DFT results

At the HSE06 level, a Si atom (bonded to 3 O at 1.62 to 1.67 Å and 1 Si at 2.48 Å; 1.4 Å from the defect's centre; 4.4 Å into the amorphous SiO2 from the interface) at an O vacancy (charge 0; 5.4 Å into the amorphous SiO2 from the interface) in a stack of SiO2 on a 4H-SiC(1-100) substrate (remark: one small model of the interface) shows an intrinsic-atomic-orbital (IAO) charge of Si (ground state) of 1.37 e.

At the HSE06 level, a Si atom (bonded to 5 O at 1.61 to 1.96 Å; 1.3 Å into the amorphous SiO2 from the interface) in a stack of a-SiO2 on rutile SnO2(101) (remark: one small model of the interface) shows an intrinsic-atomic-orbital (IAO) charge of Si (ground state) of 1.74 e.